[r²SCAN ΔSCF on r²SCAN+rVV10 geometries] clean Mo(110) surface, Cl atom (bonded to 3 Mo of the surface; one of 2 alike) of reacted SOCl2 (split into S (on Mo), O (on Mo) and 2 × Cl (on Mo)), adsorbed at an areal density of 0.89/nm² (remark: other products may be lower): E_B(Cl 2p3/2) (E_F = 0, calibrated to one experimental line) = 199.34 eV
[r²SCAN ΔSCF on r²SCAN+rVV10 geometries] clean Ru(0001) surface, Cl atom (bonded to Si, and to Ru of the surface; one of 3 alike) of intact adsorbed SiCl4, adsorbed at an areal density of 0.99/nm² (remark: its lab check passed, but had no case like this; at best metastable, as a reacted form is lower): E_B(Cl 2p3/2) (E_F = 0, calibrated to one experimental line) = 200.74 eV
[PBEsol ΔSCF on r²SCAN+rVV10 geometries] low-cristobalite SiO2 (101) facet terminated by single silanols at 4.9/nm², Cl atom (in Cl3H2HfO3Zr; bonded to Hf; accepting an H bond from O; one of 3 alike) of the adsorbed product of the step Zr-O-H* + HfCl4 → Zr-O-HfCl3* + HCl (earlier: ZrCl4 binds at O-H and loses Cl as HCl, then H2O replaces the grafted group's Cl with OH, releasing HCl (three times)), adsorbed at an areal density of 0.61/nm² (remark: its lab check passed, but had no case like this; the product may have lower forms): Cl 2p3/2 core ionization energy (relative to the vacuum level of the surface with no adsorbate, calibrated using one experimental peak) = 204.72 eV
[r²SCAN ΔSCF on r²SCAN+rVV10 geometries] (2×1)-reconstructed Si(100) surface with each dimer atom capped by one Cl, surface Cl atom (bonded to Al of the adsorbate; 2.5 Å above the adsorbate-free surface's top heavy atom) beside reacted AlMe2Cl (split into CH3AlCl2 (with Cl from the slab, with no bond to the surface) and CH3 (on Si)), adsorbed at an areal density of 0.85/nm² (remark: its lab check passed, but had no case like this; other products may be lower): Cl 2p3/2 core ionization energy (relative to the vacuum level of the surface with no adsorbate, calibrated using one experimental peak) = 204.59 eV
[RPBE ΔSCF on r²SCAN+rVV10 geometries] bare Ir(111), Cl atom (bonded to 3 Ir of the surface) of reacted GaCl3 (split into Cl2Ga (on Ir) and Cl (on Ir)), coverage 0.98 per nm² (remark: its lab check passed, but had no case like this; other products may be lower): E_B(Cl 2p3/2) (E_F = 0, calibrated to one experimental line) = 198.84 eV
[r²SCAN ΔSCF on r²SCAN+rVV10 geometries] fluorinated (001) surface of monoclinic HfO2 with a bridging F coverage of 7.6 nm⁻², Cl atom (bonded to Mo, and to Hf of the surface) of intact adsorbed MoO2Cl2, adsorbed at an areal density of 0.95/nm² (remark: its lab check passed, but had no case like this; one of several forms of this termination; the surface is metastable, as it has a lower form; partly dissociated, with a bond stretched by over 18%): Cl 2p3/2 core ionization energy (relative to the vacuum level of the surface with no adsorbate, calibrated using one experimental peak) = 204.41 eV
[RPBE ΔSCF on r²SCAN+rVV10 geometries] clean NiSi(010) slab (Miller indices referred to the Pnma cell with b shortest), Cl atom (in AlCl2; bonded to Al) of reacted AlMeCl2 (split into AlCl2 (on Ni and Si) and CH3 (on Si)), adsorbed at an areal density of 0.89/nm² (remark: its lab check passed, but had no case like this; the thin slab distorts; the surface is metastable, as it has a lower form; other products may be lower): E_B(Cl 2p3/2) (E_F = 0, calibrated to one experimental line) = 198.45 eV
[PBEsol ΔSCF on r²SCAN+rVV10 geometries] bare α-Al2O3 (0001) substrate, Cl atom (bonded to Al of the surface; Cl-surface Al 2.12 Å) of the adsorbed product of the step HfCl3* → HfCl2* + Cl* (earlier: HfCl4 dissociates at its bond to Cl), adsorbed at an areal density of 0.73/nm² (remark: its lab check passed, but had no case like this; the product may have lower forms): Cl 2p3/2 core ionization energy (relative to the vacuum level of the surface with no adsorbate, calibrated using one experimental peak) = 202.87 eV